First-principles data

At the r2SCAN+rVV10 shifted to the HSE06 gap level, InBr3 (space group R-3, no. 148) shows an onset of direct absorption at 1 per μm of 3.89 eV, a calculated onset above band gap of 0.09 eV, an onset of direct absorption at 10 per μm of 4.22 eV, a direct absorption at 589 nm of 0.00 per μm and an efficiency of an ideal solar cell 0.5 μm thick by direct absorption of 0.1 %.

At the r2SCAN level, PdS (space group P42/mmc, no. 131) shows a permittivity at 633 nm (ε1) of 18 and a permittivity at 633 nm (ε2) of 15.

According to r2SCAN+rVV10, Na3InSb2 (space group P21/c) has a band centre from the valence band top (filled shells, Sb 5p) of -1.68 eV.

According to r2SCAN+rVV10, C16H20MnN6O8 (space group P-1, no. 2) has a site moments (Mn) of 4.19 μB.

At the r2SCAN+rVV10 level, Cs3Ag3Bi2 (space group R-3m, no. 166) shows a field gradient Vzz (Ag) of -18.1 ×10²¹ V/m², a field gradient's asymmetry (Ag) of 0.19, a field gradient Vzz (Bi) of 17.9 ×10²¹ V/m², a field gradient's asymmetry (Bi) of 0.00, a quadrupole coupling size (Bi) of 183 MHz and a highest NQR line (Bi) of 30.5 MHz.

At the r2SCAN level, Pt3InB (space group R-3m, no. 166) shows a mean Bader charge (Pt) of -0.49 e, a mean Bader charge (In) of 0.97 e and a mean Bader charge (B) of 0.50 e.

At the r2SCAN level, MoCo2Zn (space group P4/mmm, no. 123) shows an interband ε2 (3 eV) of 22 and an interband ε2 (5 eV) of 9.5.

At the r2SCAN level, Ca2Ir2Sn2B (space group C2/m, no. 12) shows a mean Bader basin volume (Ca) of 14.4 Å³, a mean Bader basin volume (Ir) of 28.0 Å³, a mean Bader basin volume (Sn) of 27.1 Å³ and a mean Bader basin volume (B) of 10.9 Å³.

According to r2SCAN, ScMg2Zn (space group Cmcm, no. 63) has a formation energy of -0.14 eV/atom.

According to r2SCAN, Li2PdO2 (space group Immm, no. 71) has a field gradient Vzz (Li) of -0.28 ×10²¹ V/m², a field gradient's asymmetry (Li) of 0.04, a quadrupole coupling size (Li) of 0.275 MHz, a highest NQR line (Li) of 0.137 MHz, a field gradient Vzz (O) of -9.31 ×10²¹ V/m² and a field gradient's asymmetry (O) of 0.25.

At the HSE06 level, CaMgGe (space group P-62m, no. 189) shows a calculated band gap of 0.26 eV.

At the r2SCAN level, Gd2AlGe2 (space group C2/c, no. 15) shows a mean Bader basin volume (Gd) of 19.1 Å³, a mean Bader basin volume (Al) of 16.3 Å³ and a mean Bader basin volume (Ge) of 26.9 Å³.

At the r2SCAN level, Sc4RhIn (space group F-43m, no. 216) (remark: metallic, and in good metals electrons carry most of the heat) shows a bulk over shear modulus of 2.17, a longitudinal sound speed of 5.07 km/s, a transverse sound speed of 2.71 km/s, a mean sound speed of 3.03 km/s, a Debye temperature of 323 K and a minimum lattice thermal conductivity of 0.75 W/(m K).

According to r2SCAN, Mg2Mn3TiS8 (space group C2/m, no. 12) has an electrons per atom (filled shells, Mn 3d) of 5.2, a band centre from the Fermi level (filled shells, Mn 3d) of -3.47 eV, an electrons per atom (filled shells, Ti 3d) of 2.5, an electrons per atom (filled shells, S 3p) of 5.0 and a band centre from the Fermi level (filled shells, S 3p) of -3.40 eV.

According to r2SCAN, Mg3Zn8Ga (space group R3m, no. 160) has a bulk modulus of 73 GPa.

According to r2SCAN+rVV10, C13H17NO2S (space group P-1) has a distance to the next valence band of 0.00 eV.